Simulation summary

amorphous hydrogenated silicon carbide (a-SiC:H) containing 42 at.% hydrogen (Si40C44H60 model), reaction Si-CH3 + CH3OH → Si-OCH3 + CH4 of one molecule with one Si-CH3 bond, at one 1.85 Å bond picked for a low transition state, with the attacked Si bonded to 4 C, and the leaving C to 3 H and 1 Si at angles of 105°, 111° and 116° to the bond, in the product by r2SCAN+rVV10 (remark: the glass is a bond-switching model) => net Bader charge of the silicon atom under attack 2.90 e, Bader charge of the oxygen from the molecule -1.39 e
amorphous La2Si2O7, reaction Si-O + H2 → Si-H + H-O of one molecule with one Si-O bond, at one 1.61 Å bond picked as typical, with the attacked Si bonded to 4 O, and the leaving O to 1 Si and 2 La at angles of 100° and 143° to the bond, with the molecule beside it, before it reacts by r2SCAN+rVV10 (remark: a learned potential made the glass) => net Bader charge of the silicon atom under attack 3.22 e, net Bader charge on the departing O -1.53 e, Bader charge on the attacking H atom of the molecule -0.07 e, Bader charge on the transferred H atom 0.05 e